DFT results

Q: What does LAK ΔSCF on r2SCAN geometries give for an O atom (neighbours In at 2.13 Å (which has 5 O), Ga at 2.17 Å (5 O), In at 2.21 Å (5 O), In at 2.25 Å (6 O); 2.35 Å from the defect) at an O vacancy (charge +2; the missing O was bonded to 3 In and 1 Zn; nearest metals In at 2.2 Å, In at 2.4 Å, Zn at 2.5 Å, In at 2.5 Å and Zn at 3.1 Å) in am-InGaZnO$_{4}$ (remark: not checked against measurements; a learned potential made the glass; without the cell's charged background, about 0.2 eV higher per unit of positive charge)?
A: The core-level O 1s binding-energy shift (relative to its element's mean in the defect-free film) is 0.34 eV.